Compound; Space group; Method; net spin moment [μ_B/atom]
ZnRh5Ti6; C2/m; r2SCAN; 0.00
Zn6La5Ba; Cmmm; r2SCAN; 0.02
CuV4Se8; F-43m; r2SCAN; 0.46
ZnNpF6; Fm-3m; r²SCAN+U; 0.38
Sr2MgPtO6; Fm-3m; r2SCAN; 0.00
Ag5SeF4; I4/m; r2SCAN; 0.00
ScMn2S4; P41; r2SCAN; 0.00
CrF3; C2/m; r²SCAN+U+rVV10; 0.75
RuZnKCl6; P312; r²SCAN+rVV10; 0.11
AlFe2Ba2F11; P32; r²SCAN+U; 0.17
Sr3Sn2VO9; C2/m; r²SCAN+U; 0.00
Na2CuP2O7; C2/c; r²SCAN+U; 0.00
BiCoP2O8; P-3m1; r²SCAN+U; 0.00
CeCN2Cl; P21/m; r2SCAN; 0.00
TlBa2CuHgO5; I4mm; r2SCAN; 0.00
V4Fe; C2/m; r2SCAN; 0.07